Calculated properties

rutile titanium dioxide, cerium at the titanium position (CeTi)
functional: DFT (r2SCAN)
dNN(Ce–O) at q = +2: 2.07 angstrom
Ce displacement from the ideal lattice site, charge state +2: 0.56 angstrom